[r2SCAN] CuIr2MgSc4 (R-3m): unit-cell parameter a = 4.630 angstrom, unit-cell parameter c = 22.77 angstrom
[PBEsol] Ba2F6Mg, (100) thin film, ~8 Å thick, indexed on the ordered crystal's axes: unit-cell parameter a = 4.017 angstrom, b-axis length = 16.30 angstrom, average distance from each atom to its closest neighbor = 2.194 angstrom, out-of-plane distance between the outermost atoms = 6.617 angstrom